Simulation summary

When Pd<sub>4</sub>Ge [P-1, No. 2] is calculated with r²SCAN, harmonic, the lowest optical phonon at Γ (negative if imaginary) by r2SCAN is 66 cm⁻¹, the highest phonon at Γ without the LO shift by r2SCAN is 231 cm⁻¹, the lowest phonon among the waves that double the cell (negative if imaginary) by r2SCAN is 18 cm⁻¹, the most imaginary phonon (negative, or 0 if there is none) by r2SCAN is 0 cm⁻¹, the top of the phonon spectrum by r2SCAN is 236 cm⁻¹ and the mean phonon frequency by r2SCAN is 136 cm⁻¹. When Ba<sub>2</sub>HgO<sub>3</sub> [R-3m, No. 166] is calculated with evGW0, the calculated band gap is 4.46 eV. When Ag2CuTaTe4 [P-42m] is calculated with r²SCAN+rVV10, the density is 6.79 g/cm³, the energy above competing phases is -4 meV/atom and the cohesive energy is 3.85 eV/atom. We ran DFT-r2SCAN on UFeGa5 [P4/mmm] and found that its bulk modulus is 94 GPa.